formula & space group & case & method & result \\
\hline
Cs$_2$HfS$_3$ & Cmcm & - & HSE & calculated E$_g$ 3.00 eV \\
Pb6HBr13 & C2/m & - & r2SCAN+rVV10 & volumetric mass density 6.44 g/cm³; crystal binding energy relative to isolated atoms 2.97 eV atom⁻¹ \\
Cs2Ba2Mg3(CO3)6 & R-3 & (0001) surface & HSE06, with the vacuum from r2SCAN+rVV10 & HSE06 ionization potential 3.37 eV; HSE06 electron affinity of the most stable surface -2.14 eV \\
CoCuGa & P2/m & - & r²SCAN & mean atomic volume 11.7 A^3/atom \\